Formula  Space group  Functional  Result
CaPdPt2Si2  P-3m1, #164  r2SCAN  V_zz(Pt) 8.33 ×10²¹ V/m²; EFG asymmetry (Pt) 0.00
CsRbAuF6  Cm  r2SCAN  V_zz(Au) -26.0 ×10²¹ V/m²; EFG asymmetry (Au) 0.07; abs(C_Q) for Au 344 MHz; highest nuclear quadrupole resonance frequency of gold 172 MHz
Ru3IrO8  Immm  r2SCAN  V_zz(Ir) -19.9 ×10²¹ V/m²; EFG asymmetry (Ir) 0.87; abs(C_Q) for Ir 392 MHz; highest nuclear quadrupole resonance frequency of iridium 220 MHz
IrCu3Zn4  Pmma  r2SCAN  V_zz(Ir) 10.8 ×10²¹ V/m²; EFG asymmetry (Ir) 0.42; abs(C_Q) for Ir 214 MHz; highest nuclear quadrupole resonance frequency of iridium 110 MHz
BaIrGeBi  P4/nmm, #129  r2SCAN+rVV10  V_zz(Ir) 7.14 ×10²¹ V/m²; EFG asymmetry (Ir) 0.00
BaPdPtAu3  P-6m2, #187  r2SCAN  V_zz(Pt) -17.3 ×10²¹ V/m²; EFG asymmetry (Pt) 0.00; V_zz(Au) 28.5 ×10²¹ V/m²; EFG asymmetry (Au) 0.53
FeNi2Ir  P4/mmm, #123  r2SCAN  V_zz(Ir) -2.79 ×10²¹ V/m²; EFG asymmetry (Ir) 0.00; abs(C_Q) for Ir 55.1 MHz; highest nuclear quadrupole resonance frequency of iridium 27.6 MHz
Ba2Pt6CuSi  R-3m, #166  r2SCAN  V_zz(Pt) -26.5 ×10²¹ V/m²; EFG asymmetry (Pt) 0.96
CaAu4Ga4  P42/nmc  r2SCAN  V_zz(Au) -12.9 ×10²¹ V/m²; EFG asymmetry (Au) 0.17
CuCoIrO6  P-1, #2  r2SCAN+U  V_zz(Ir) 12.4 ×10²¹ V/m²; EFG asymmetry (Ir) 0.39
SrAuGa  Imm2, #44  r2SCAN  V_zz(Au) 32.9 ×10²¹ V/m²; EFG asymmetry (Au) 0.08; abs(C_Q) for Au 436 MHz; highest nuclear quadrupole resonance frequency of gold 218 MHz
C9H14Cl3HgN  Ama2, #40  r2SCAN+rVV10  V_zz(Hg) -24.9 ×10²¹ V/m²; EFG asymmetry (Hg) 0.66